Calculations on a (010)-oriented surface of GaAl2As3 (Imm2) (18.1 Å thick) with HSE06@PBE yield an ionisation energy of 5.55 eV.